Calculations on Ca3Cd2As4 (C2/m, monoclinic) with DFT (LDA) yield an energy of formation of -0.88 eV per atom.

With DFT-r2SCAN, we obtain for MnGaSi (Pnma, orthorhombic) an energy of formation of -0.07 eV per atom.

Calculations on Cd3PbS4 (Pm-3m, cubic) with DFT-PBEsol yield an energy of formation of -0.49 eV per atom.

Calculations on NbCo4Ga3 (I4/mmm, tetragonal) with PET-OMat-S (machine-learned potential) yield an energy of formation of -0.29 eV per atom.

With DFT-r2SCAN, we obtain for Sr3Ru2Se7 (I4/mmm, tetragonal) an energy of formation of -1.05 eV per atom.

With DFT-PBEsol, we obtain for CaCu (Pm-3m, cubic) an energy of formation of 0.00 eV per atom.

Calculations on Ti3NbSe8 (P-6m2, hexagonal) with MACE-MPA-0 (machine-learned potential) (remark: doubtful: it includes the strain energy of another functional's geometry) yield an energy of formation of -0.98 eV per atom.

Calculations on Mg3ScTe4 (Cmmm, orthorhombic) with OFR2 (remark: doubtful: it includes the strain energy of another functional's geometry) yield an energy of formation of -0.94 eV per atom.

With MACE-MPA-0 (machine-learned potential), we obtain for SrLiP (P6_3/mmc, hexagonal) an energy of formation of -0.98 eV per atom.

Calculations on Ag2Sb2MnSe6 (C2, monoclinic) (C2-type order, 44% pairs of dissimilar atoms) with DFT-r2SCAN yield an energy of formation of -0.33 eV per atom.

Calculations on TiSnSSe3 (Cm, monoclinic) with rev-vdW-DF2 yield an energy of formation of -0.74 eV per atom.

Calculations on LiZrPdIn (P-43m, cubic) with DFT-HSE06 (remark: doubtful: it includes the strain energy of another functional's geometry) yield an energy of formation of -0.59 eV per atom.

With DFT-HSE06, we obtain for CuGa2Te4 (I-42m, tetragonal) (input structure in space group I-42m) an energy of formation of -0.32 eV per atom.

With DFT-r2SCAN, we obtain for Zr4V4SiGe3 (Pm) an energy of formation of -0.73 eV per atom.

Calculations on Cs2TiF2Br4 (C2/m) with SevenNet-0+D3(BJ) (machine-learned potential) yield an energy of formation of -2.27 eV per atom.

Calculations on HfZrTi2Ni2Ru2 (P-4m2, tetragonal) with DFT-PBEsol yield an energy of formation of -0.48 eV per atom.